First-principles data

DFT (PBEsol) predicts that a neutral vacant phosphorus site (Va(P)) (site 3 of 4) in orthorhombic AlGa5P6 (Pmm2) (24-atom cell) has a calculated gap between filled and empty levels of 0.000 eV.